DFT results

formula  case  method  remark  result
Ru (0001), bare  reaction MeSO3H → O3SMe* + H* (by O-H scission; MeSO3H = methanesulfonic acid), 1.01 nm² cell  r2SCAN+rVV10  -  d_TS(O–H) of the bond cleaved in the reaction 1.18 Å; TS imaginary frequency (lower bound) 876 cm^-1; ZPE correction to the transition-state energy, relative to the separated reactants -0.17 eV
native cobalt oxide, modelled as wurtzite CoO(0001) with 5.7 bridging OH/nm²  reaction C2H5O* → C2H4O + H* at a full inhibitor layer of ethanol (bound by EtOH + OH* → C2H5O* + H2O; 5.7 per nm²), 1.40 nm² cell  HSE06-D3(BJ)//r2SCAN+rVV10  r2SCAN+rVV10 missed its lab check on layers' densities and losses  reaction energy before product desorption 1.34 eV; reaction energy ΔE, products fully separated 2.24 eV; reaction energy for desorption of the gaseous product 0.90 eV
amorphous Al2O3 with 7.2 OH per nm²  trimethylindium adsorbed on a full inhibitor layer of aniline (bound by aniline + OH* → C6H6N* + H2O; 4.5 per nm²), 1.11 nm² cell  r2SCAN+rVV10  not checked against measurements; one patch of a glass that a learned potential made; the slab has a lower form  adsorption energy for molecular (undissociated) adsorption, negative if favourable -0.52 eV
H-covered Si0.5Ge0.5(100)-(2×1) in which both atoms of every dimer carry one H each  reaction Si-H* + SiH3Cl → Si-SiH3* + HCl, 1.22 nm² cell  rev-vdW-DF2//r2SCAN+rVV10  r2SCAN+rVV10 missed its lab check on barriers; one random arrangement of the alloy  E_TS − E_IS, with the adsorbed state as initial state (IS) 1.69 eV; transition-state level, with the zero of energy at the separated reactants 1.43 eV
bare Cu(111)  HfCl4 adsorbed on a full inhibitor layer of 1,2-ethanedithiol (bound by ethanedithiol → C2H5S2* + ½ H2; 6.1 per nm²), 1.48 nm² cell, gas at 10 Pa  transition-state theory on rev-vdW-DF2//r2SCAN+rVV10  not checked against measurements; with estimated vibrations  log10(θ) at adsorption-desorption equilibrium for the intact molecule, 250 °C, reactions ignored -7.1
hydroxylated wurtzite ZnO(0001), with 5.6 bridging OH per nm²  reaction [C6H6N]* + Ru(EtCp)2 → EtCp* + [C6H6N]Ru(EtCp) (Ru(EtCp)2 = bis(ethylcyclopentadienyl)ruthenium) at a full inhibitor layer of aniline (bound by aniline + OH* → C6H6N* + H2O; 4.9 per nm²), 1.44 nm² cell, gas at 10 Pa  transition-state theory on r2SCAN+rVV10  not checked against measurements; a surface atom is drawn up, over an unknown barrier; from a constrained structure, not a true saddle; the final products' energy is unknown; the polar slab has an unscreened field; with estimated vibrations  log10 of net reaction events per site per second at 150 °C, disregarding competing reactions -62.0; log10 of net reaction events per site per second at 250 °C, disregarding competing reactions -50.3; log10 of net reaction events per site per second at 350 °C, disregarding competing reactions -42.3
clean TiN(100) surface  reaction [CH3O]* + Mo(CO)6 → [CH3O]Mo(CO)5* + CO at a full inhibitor layer of trimethoxy(phenyl)silane (bound by SiPh(OMe)3 → SiC8H11O2* + CH3O*; 1.1 per nm²), 1.78 nm² cell, gas at 10 Pa  transition-state theory on optB88-vdW//r2SCAN+rVV10  not checked against measurements; an unconfirmed saddle; with estimated vibrations  common logarithm of the forward reaction rate coefficient (per second, from the adsorbed state) at 250 °C -3.2
OH-terminated amorphous HfO2 (6.7 OH nm⁻²)  reaction O-H* + Hf(NMe2)4 → O-Hf(NMe2)3* + HNMe2 (Hf(NMe2)4 = tetrakis(dimethylamido)hafnium) at a full inhibitor layer of (3-aminopropyl)triethoxysilane (bound by APTES + H* → SiC7H18NO2* + C2H6O; 1.7 per nm²), less one molecule per cell,, 1.19 nm² cell  r2SCAN+rVV10  not checked against measurements; one patch of a glass that a learned potential made; the reference layer relaxed to a lower form  transition-state level, with the zero of energy at the separated reactants -1.10 eV; E_TS − E_IS, with the adsorbed state as initial state (IS) 0.36 eV; change in transition-state energy on inhibition, inhibited minus uninhibited, most favourable site on each surface 0.96 eV; final-state energy with products adsorbed, relative to reactants at infinite separation -2.02 eV; ΔE_r for non-interacting reactants going to non-interacting products -1.40 eV